1. Ba<sub>2</sub>Zn<sub>3</sub>O<sub>4</sub>Cl<sub>2</sub> (I4/mmm, no. 139): r²SCAN net spin moment 0.00 Bohr magnetons per atom
2. LaTh3N5 (P3m1): r²SCAN net spin moment 0.00 Bohr magnetons per atom
3. Cs<sub>2</sub>PtH<sub>6</sub> (Fm-3m, no. 225): r²SCAN net spin moment 0.00 Bohr magnetons per atom
4. TbOs<sub>2</sub>Si<sub>2</sub> (I4/mmm, no. 139): r²SCAN (remark: 4f moments left out) net spin moment 0.00 Bohr magnetons per atom
5. InTiO<sub>2</sub>(AsO<sub>4</sub>) (P-1, no. 2): r²SCAN net spin moment 0.00 Bohr magnetons per atom
6. CdI2-type ZrTe<sub>2</sub>: r2SCAN+rVV10 net spin moment 0.00 Bohr magnetons per atom
7. LiCu<sub>2</sub>I<sub>3</sub> (Imm2, no. 44): r2SCAN+rVV10 net spin moment 0.00 Bohr magnetons per atom
8. Sr<sub>2</sub>Cu<sub>2</sub>O<sub>5</sub> (P4/mmm, no. 123): r²SCAN net spin moment 0.07 Bohr magnetons per atom
9. Tm<sub>3</sub>Ni<sub>2</sub>In<sub>4</sub> (P-62m, no. 189): r²SCAN (remark: 4f moments left out) net spin moment 0.00 Bohr magnetons per atom
10. Cu<sub>2</sub>ZnGeO<sub>4</sub> (P2/c, no. 13): HSE06+D3 net spin moment 0.00 Bohr magnetons per atom
11. ThCoGe<sub>3</sub> (I4mm, no. 107): r²SCAN net spin moment 0.00 Bohr magnetons per atom
12. Rh3PrGe7 (P4bm, no. 100): r²SCAN (remark: 4f moments left out) net spin moment 0.00 Bohr magnetons per atom
13. cubic Laves phase LaIr<sub>2</sub>: r²SCAN net spin moment 0.00 Bohr magnetons per atom
14. HfPoS (Pnma, no. 62): r²SCAN net spin moment 0.00 Bohr magnetons per atom
15. CsBePO<sub>4</sub> (P6<sub>3</sub>mc, no. 186): r²SCAN net spin moment 0.00 Bohr magnetons per atom
16. KHo(CO<sub>3</sub>)<sub>2</sub> (C2/c, no. 15): r²SCAN (remark: 4f moments left out) net spin moment 0.00 Bohr magnetons per atom
17. CsPtGe<sub>2</sub>Sb (I4mm, no. 107): r2SCAN+rVV10 net spin moment 0.00 Bohr magnetons per atom
18. NdOsSi (Pnma, no. 62): r²SCAN (remark: 4f moments left out) net spin moment 0.00 Bohr magnetons per atom
19. La<sub>2</sub>ScAlO<sub>6</sub> (R-3, no. 148): r²SCAN net spin moment 0.00 Bohr magnetons per atom
20. rock-salt TiN (Fm-3m): PBE net spin moment 0.00 Bohr magnetons per atom
21. TlHf2TiS6 (P-62m): r²SCAN (remark: the magnetic order is undecided) net spin moment 0.00 Bohr magnetons per atom
22. NaYS<sub>2</sub> (R-3m, no. 166): r²SCAN net spin moment 0.00 Bohr magnetons per atom
23. SrAu<sub>2</sub> (Imma, no. 74): PBE net spin moment 0.00 Bohr magnetons per atom
24. Tm<sub>5</sub>Pd<sub>2</sub>Bi (I4/mcm, no. 140): r²SCAN (remark: 4f moments left out) net spin moment 0.00 Bohr magnetons per atom